## Hf (space group P63/mmc), Ga migration by the vacancy mechanism, on Hf's site, paired with a vacancy of Hf
r2SCAN meta-GGA results
magnetic moment of Ga at the transition state: 0 μ_B
saddle-point relaxation volume: -17.0 Å³
shortest Ga-Hf interatomic distance at the saddle point: 2.80 Å